{"compound": "Ta12SnAu3", "space_group": "Fm-3", "method": "PET-MAD-S 1.6 (machine-learned potential)", "transverse speed of sound in a polycrystal [km/s]": 1.885, "elastic Debye temperature [K]": 241.4}
{"compound": "ordered GaP0.875As0.125", "space_group": "R3, rhombohedral", "method": "HSE", "calculated widest gap near the Fermi level [eV]": 0.695, "calculated gap between filled and empty levels [eV]": 0.695}
{"compound": "Ca1 Ge1 O3", "space_group": "R-3, rhombohedral", "system": "(11-20)-oriented surface, 7.7 Å slab", "method": "HSE", "ionization energy [eV]": 7.02}
{"compound": "intermetallic FeIr2Pd", "space_group": "R-3m, rhombohedral", "method": "GGA-PBEsol", "volume [Å³ per atom]": 13.5}
{"compound": "yttrium titanium niobium silicide (Y2TiNbSi2)", "space_group": "P-4m2, tetragonal", "system": "neutral Ti-on-Nb antisite defect (TiNb), 24-atom host supercell, chemical potentials taken from the elemental phases", "method": "r²SCAN", "formation energy [eV]": -0.09}
{"compound": "calcium silver sulfide (CaAg2S2)", "space_group": "P-3m1, trigonal", "system": "(11-20)-oriented surface, 4.1 Å slab", "method": "HSE", "calculated smallest direct gap [eV]": 2.172}
{"compound": "Re2SSeTe2", "system": "sheet", "method": "GGA-PBEsol", "remark": "doubtful: the cell isn't fully relaxed", "calculated widest gap near the Fermi level [eV]": 0.988, "calculated gap between filled and empty levels [eV]": 0.988}
{"compound": "intermetallic Mg3Zr2", "space_group": "R-3m, rhombohedral", "method": "SevenNet-0 (machine-learned potential)", "shear modulus (Hill average) [GPa]": 13.64, "Young's modulus (Hill average) [GPa]": 37.55, "elastic constant C11 [GPa]": 70.54, "elastic constant C12 [GPa]": 44.46, "elastic constant C13 [GPa]": 34.98, "elastic constant C33 [GPa]": 86.34}
{"compound": "InRhO3 perovskite", "system": "(100)-oriented surface, 10.8 Å slab", "method": "HSE", "ionization energy [eV]": 6.02}
{"compound": "nickel indium antimonide (Ni4InSb)", "space_group": "Cmcm, orthorhombic", "system": "(110)-oriented surface, 10.9 Å slab", "method": "vdW-DF-C09", "remark": "doubtful: it includes the strain energy of another functional's geometry", "surface energy [J/m²]": 1.95}
{"compound": "Al2 Hf3 In1 Ni1 Rh2", "space_group": "Cm, monoclinic", "system": "neutral Hf vacancy (VHf) (site 2 of 2), 27 atoms per supercell", "method": "OFR2", "density of states within about 0.4 eV of the Fermi level [states/eV per atom]": 0.583}
{"compound": "TlCu3S2", "space_group": "C2/m", "system": "(100) surface, 13.3 Å film", "method": "r²SCAN", "ionization energy [eV]": 4.01}
{"compound": "Ti2Mo3Si4", "space_group": "P21/c", "system": "(100) surface, 12.3 Å film", "method": "HSE", "work function [eV]": 4.71}
{"compound": "Cu3Au-type MnNi3", "system": "(311)-oriented surface, 4.2 Å slab", "method": "vdW-DF", "density of states within about 0.2 eV of the Fermi level [states/eV per atom]": 1.162, "spin polarisation near the Fermi level [%]": -35.32, "largest spin moment on one atom [μB]": 3.880}
{"compound": "Ti2Nb2CN3", "space_group": "P4mm", "system": "neutral C-on-N antisite (site 3 of 3), 32-atom cell, from the pure elements", "method": "SevenNet-l3i5 (machine-learned potential)", "formation energy [eV]": 1.07}
{"compound": "intermetallic BaTiBi3", "space_group": "P6_3/mmc, hexagonal", "system": "(10-10)-oriented surface, 19.5 Å slab", "method": "HSE", "remark": "doubtful: it includes the strain energy of another functional's geometry", "surface energy [J/m²]": 0.26}